DFT results

When the cubic PdCu3(100)/tetragonal Cu2ZnGeSe4(001) interface is calculated with r²SCAN+rVV10, the shortest distance across is 2.44 Å and the interface dipole is 0.39 eV.
We ran r²SCAN+rVV10 on the trigonal Sb2Te(0001)/chalcopyrite CuInTe2(110) interface and found that its shortest distance across is 2.70 Å and its interface dipole is -0.25 eV.
We ran r²SCAN+rVV10 on the NaCl-type ThP(100)/t-ZrO2(001) interface and found that its shortest distance across is 2.32 Å and its interface dipole is -1.05 eV.
We ran r²SCAN+rVV10 on the CsCl-type TbMg(100)/rhombohedral AgInO2(01-12) interface and found that its shortest distance across is 2.01 Å and its interface dipole is -1.45 eV.
When P4/mmm TiAl(101) on C2221 Y3TaO7(110) is calculated with r²SCAN+rVV10, the shortest distance across is 1.89 Å and the interface dipole is 1.99 eV.
When the cubic ScPd3(110)/monoclinic Cu2GeSe3(010) interface is calculated with r²SCAN+rVV10, the shortest distance across is 2.43 Å and the interface dipole is -0.69 eV.
When the body-centered cubic Nb(110)/trigonal Ge2Sb2Te5(0001) interface is calculated with r²SCAN+rVV10, the shortest distance across is 2.71 Å and the interface dipole is 0.39 eV.
When the hexagonal NbN(10-11)/orthorhombic Sb2Se3(100) interface is calculated with r²SCAN+rVV10, the shortest distance across is 2.39 Å and the interface dipole is -0.53 eV.